Computed values

| Crystal | Space group | Case | Theory | Remark | Result | lab value |
|---|---|---|---|---|---|---|
| GaInPSb | R3m, No. 160 | - | HSE06+D3(BJ) | - | calculated direct gap E_g,dir 0.776 eV | - |
| Al3In3Zr2 | P-4m2, No. 115 | neutral antisite Al on the In sublattice (Al_In) (next to 4 Al, 4 In and 4 Zr), 32-site supercell | DFT (PBE) | - | DOS near E_F (about ±0.4 eV) 0.486 states/eV per atom | - |
| (10-10) MoNiP2 surface | P63/mmc, No. 194 | film 14.5 angstroms in thickness | DFT (PBE) | - | average distance from each atom to its closest neighbor 2.324 Å; film thickness t from the outermost nuclear positions 13.64 Å; smallest interatomic separation 2.237 Å | - |
| AgCu2Sn2 | C2/m | - | PET-OMAD-S (machine-learned potential) | without LO-TO splitting | top zone-centre optical mode 191 cm^-1 | - |
| GaInN2 | P3m1, No. 156 | - | DFT (PBEsol) | - | G_H 71.23 GPa; Hill-averaged Young's modulus 185.2 GPa; second-order elastic constant C11 249.5 GPa; second-order elastic constant C12 106.7 GPa; second-order elastic constant C13 93.30 GPa; second-order elastic constant C33 308.8 GPa | - |
| Fe3V2Ti | P-3m1, No. 164 | - | DFT (PBEsol) | - | density ρ 7.487 g cm⁻³; average distance from each atom to its closest neighbor 2.446 Å; a-axis lattice constant 4.046 Å; unit-cell edge length c 4.963 Å; average distance between Ti and its 8 nearest neighbours 2.485 Å; average distance between V and its 8 nearest neighbours 2.476 Å | - |
| ZrO2 | - | (001) thin film, ~8 Å thick | SCAN | - | E_vac − E_VBM 7.45 eV | - |
| Pt5PdFe2 | Fmmm, No. 69 | - | DFT (PBE) | - | magnetic moment per atom 0.96 Bohr magnetons per atom | - |
| (110) PdF4 surface | I41md, No. 109 | film 9.3 angstroms in thickness | DFT (PBE) | - | calculated E_g 0.00 eV | - |
| (010) W2Si3Ge surface | Amm2, No. 38 | film 4.6 angstroms in thickness | DFT (PBEsol) | - | calculated E_g 0.00 eV | - |
| (11-20) AlZnScO4 surface | R3m, No. 160 | film 4.9 angstroms in thickness | DFT (PBEsol) | - | average distance from each atom to its closest neighbor 1.850 Å; film thickness t from the outermost nuclear positions 4.740 Å; smallest interatomic separation 1.701 Å | - |
| (100) HfO2 surface | P42/nmc, No. 137 | film 7.1 angstroms in thickness | DFT (PBE) | - | CBM depth below vacuum 1.97 eV | HfO2 (phase not stated): electron affinity = 2.5 eV |
| Li4NF | I41/a | - | DFT (PBEsol) | doubtful | directional harmonic mean hole mass ⟨1/m_h*⟩⁻¹ 4.243 m₀ | - |
| NiMnP | P-62m, No. 189 | Se atom occupying a P lattice site (Se_P) (next to 3 Mn and 6 Ni), 16.7% Se-doped | DFT (PBEsol) | - | DOS near E_F (about ±0.4 eV) 0.698 states/eV per atom; spin polarization near E_F -38.15 %; net spin magnetization integrated over the cell 13.36 μB; maximum local spin moment 2.208 μB | - |
| FeSe | P4/nmm, No. 129 | - | DFT-LDA | doubtful | DOS near E_F (about ±0.2 eV) 0.747 states/eV per atom; average v_F 2.503 10⁵ m/s | - |
| ZnSnSe2 | R3m, No. 160 | Br atom occupying a Se lattice site (Br_Se) (next to 3 Sn), 1/14 substitution | PBEsol+D3(BJ) | doubtful: the moment doesn't fit the electron count, so bands are partly filled on this k-mesh | net spin magnetization integrated over the cell 0.538 μB; maximum local spin moment 0.069 μB | - |